First-principles data

MnRhSi (No. 62) / r2SCAN, for the best-conducting or the mean polarisation (remark: above a zero of ε1 at 0.70 eV that is too damped to count) / lowest plasmon energy for the electric field along the most conductive direction or averaged over directions: 20.35 eV
RhPd2Be3 (P-3m1) / r2SCAN, from the optical spectrum / Drude plasma frequency: 5.58 eV
Sr2Zr7O16 (No. 148) / r2SCAN+rVV10 / compression modulus: 191 GPa
Ba2LuSbO6 (No. 225) / r2SCAN meta-GGA / ΔEf: -2.9 eV atom⁻¹
Th5Pd2 (No. 15) / r2SCAN meta-GGA / volume: 29 Å³ per atom
Ag7Sn (No. 187) / r2SCAN+rVV10 / magnetic moment per atom: 0.0 μB per atom
Na3Si3N5 (P-1), temperature: 300, mass of: Na, mass: 137.3 / Boltzmann equation in r2SCAN, with Na's mass set to 137.3 / wave-like tunneling fraction of the lattice thermal conductivity at room temperature from the Boltzmann transport equation in r2SCAN with the mass of one element altered: 9.45 % / four-phonon contribution to the total scattering rate of heat-carrying phonons at room temperature with one element's mass modified (BTE, r2SCAN): 9.5 % / phonon mean free path at 50% cumulative lattice thermal conductivity at room temperature (BTE, r2SCAN, one element's mass changed): 5.7 nm / lattice thermal conductivity along the a axis at room temperature from the Boltzmann transport equation in r2SCAN with the atomic mass of one element changed: 4.26 W m⁻¹ K⁻¹ / b-axis lattice thermal conductivity at room temperature (BTE, r2SCAN) with the atomic mass of one element changed: 3.59 W m⁻¹ K⁻¹ / c-axis lattice thermal conductivity at room temperature from the Boltzmann transport equation in r2SCAN with the atomic mass of one element altered: 4.18 W m⁻¹ K⁻¹
Sr3MgSi8 (R32), (11-20) surface / r2SCAN meta-GGA / surface energy γ: 0.8 J m⁻²
Mg2CdTe3 (Cc) / HSE06 hybrid DFT / ΔEf: -0.9 eV atom⁻¹
Hg2ZnS3 (No. 36) / ensemble Monte Carlo (on r2SCAN's valleys corrected by HSE06) / mean electron velocity over the first 50 nm of travel (E = 100 kV/cm): 3.32 10⁷ cm/s / electron vd (100 kV/cm): 1.15 10⁷ cm/s
YScAl2C2O2 (No. 166) / r2SCAN meta-GGA / ΔEf: -1.9 eV atom⁻¹
Ti3GeN (Cmcm) / phonons alone in r2SCAN, at 300 K / electron λ_mfp (300 K, r2SCAN, any SOC correction applied): 5.7 nm / r2SCAN electron-phonon resistivity at room temperature, SOC-corrected where applicable: 30.50 μΩ cm